Computed values

MN15 predicts that a neutral vacancy on the silicon sublattice (site 7 of 11) in ordered Ge0.3125Si0.6875 (P3m1) (64-atom simulation cell) (remark: doubtful: the cell, or its vacuum, may be too small for this result) has a calculated width of the largest electronic gap close to EF of 2.018 eV and a calculated energy gap between occupied and unoccupied states of 2.018 eV.